When a Mg_{Al} center in rhombohedral aluminum fluoride is calculated with DFT-HSE06, the shortest Mg–F separation, defect charge +1 is 1.79 Å, the displacement of Mg from the lattice site in charge state +1 is 0.50 Å, the shortest Mg–F separation, defect charge 0 is 1.84 Å, the displacement of Mg from the lattice site in charge state 0 is 0.27 Å, the shortest Mg–F separation, defect charge -1 is 1.93 Å and the displacement of Mg from the lattice site in charge state -1 is 0.00 Å.

When a V_{Al} center in sapphire (alumina) (charge 0, spin 3/2, about C3 symmetry, nucleus: Al with 6 O at 1.82 to 1.98 Å, 1.93 Å from the atom with the most spin, mean of 3 alike) is calculated with DFT-HSE06 (remark: the ground state is unsure; the isotropic part lacks core polarization), the ²⁷Al Fermi contact coupling A_iso is -8.23 MHz and the ²⁷Al anisotropic hyperfine constant b (A∥ = a + 2b) is 0.49 MHz.

When gaseous Te(SH)⁺ (triplet, cation of: (sulfanyl)tellurium) is calculated with ωB97X-D3(BJ) (remark: a ground state's spin is unsure), the Hirshfeld charge of the tellurium atom is 0.71 e, the Hirshfeld charge q(SH) is 0.29 e, the Hirshfeld N_α − N_β for the Te atom is 1.64 and the Hirshfeld spin population on the sulfanyl ligand is 0.36.

We ran ωB97X-D3(BJ) on the gas-phase oxygen transfer MoO2(acac)2 + CO → MoO(acac)2 + CO2 (acac: acetylacetonate) and found that its Hirshfeld atomic charge of molybdenum in product 1 is 0.67 e, its new C–O bond length in the second product is 1.16 Å, its Mayer bond order between the newly bonded C and O atoms in the second product is 2.11 and its Hirshfeld charge of the carbon atom in the second product is 0.35 e.